Simulation summary

delta-WC; SCAN; DOS near E_F (about ±0.2 eV): 0.136 states/eV per atom
orthorhombic Ba2Al3Sn (Pmm2); rSCAN; DOS near E_F (about ±0.2 eV): 0.462 states/eV per atom
tetragonal Cd3SnS4 (P4/mmm); rSCAN; DOS near E_F (about ±0.2 eV): 0.099 states/eV per atom
tetragonal TiNb2Sn (P4_2/mmc); HSEsol; DOS near E_F (about ±0.2 eV): 0.796 states/eV per atom
TiMo (Cmme); LDA; DOS near E_F (about ±0.2 eV): 1.410 states/eV per atom; average electron speed at the Fermi level: 2.918 10⁵ m/s
2H-VS2 (P6_3/mmc); LDA; DOS near E_F (about ±0.2 eV): 0.966 states/eV per atom; maximum atom-resolved spin moment: 0.000 μ_B; spin polarisation in the vicinity of the Fermi level: -14.34 %
orthorhombic BaSrCuAs2 (Cmc2_1), [001]–[010] shear strain: +4.5%; BEEF-vdW (remark: doubtful: it relaxed to a cell whose proportions differ from the given one's by over 8%); DOS near E_F (about ±0.2 eV): 0.665 states/eV per atom; energy difference ΔE with respect to the unstrained lattice: 3.078 meV atom⁻¹; shear stress σ_s: 0.721 GPa
cubic MnCo (Pm-3m), biaxially strained by +3.6% in the (110) plane; HSE; DOS near E_F (about ±0.2 eV): 0.427 states/eV per atom; spin polarisation in the vicinity of the Fermi level: -41.94 %; maximum atom-resolved spin moment: 4.012 μ_B